Computed values

Compound & Space group & Case & Functional & Remark & Result \\
\hline
iridium diboride & P6_3/mmc & - & RPA@r²SCAN & - & ΔE_f 0.01 eV per atom \\
MnIrRhSn & Pmmm & - & DFT-PBEsol & not the ground state; without LO-TO splitting & highest optical phonon frequency at Γ 230 cm-1 \\
RuAuF6 & R-3 & - & SOGGA & not the ground state & ΔE_f -1.33 eV per atom \\
PdGaO2 & R-3m & - & mBEEF & - & atomic volume 11.4 A^3/atom \\
ordered NbS1.25Se0.75 & Cm & - & rVV10 & - & near-Fermi-level density of states (DOS, window half-width ≈ 0.4 eV) 0.717 states/eV per atom \\
NiTa & P4/nmm & - & WC & - & near-Fermi-level density of states (DOS, window half-width ≈ 0.2 eV) 0.540 states/eV per atom; average Fermi velocity 4.217 10⁵ m/s \\
magnesium orthogermanate & Imma & at 8 GPa & DFT-PBEsol & - & static dielectric constant ε_0 8.1 \\
AlB2N3 & I-4m2 & +1.5% biaxial strain in the (110) plane & DFT-PBEsol & - & atomic volume 7.4 A^3/atom \\
Na2Be2PAs & P-6m2 & - & N12 & - & lowest zone-center optical phonon frequency (negative if imaginary) 83.85 cm-1; average high-frequency dielectric constant 7.824; static refractive index n(0) averaged over directions 2.797 \\
SrAlPt2Sn & I-4m2 & - & DFT-HSE06 & - & computed band gap E_g 0.00 eV \\
RbReCl6 & R-3 & biaxially strained by +1% in the (10-10) plane & DFT-r2SCAN & - & atomic volume 27.4 A^3/atom \\
barium disulfide & Immm & biaxially strained by +2.4% in the (010) plane & GLLB-SC & - & computed minimum direct band gap 2.572 eV \\
Cs2LiAlCl6 & Fm-3m & - & DFT (LDA) & - & computed band gap E_g 3.70 eV \\
MoCoRh5Ga & Pmmm & - & DFT-r2SCAN & - & atomic volume 13.4 A^3/atom \\
double perovskite Ba2ErBiO6 & - & - & LDA+U & - & highest spin magnetic moment among all atomic sites 2.934 μB \\
La4Se3SCl4 & Pm & biaxially strained by -1.2% in the (001) plane & DFT-r2SCAN & - & lowest zone-center optical phonon frequency (negative if imaginary) 59.44 cm-1; average high-frequency dielectric constant 6.193; static refractive index n(0) averaged over directions 2.489 \\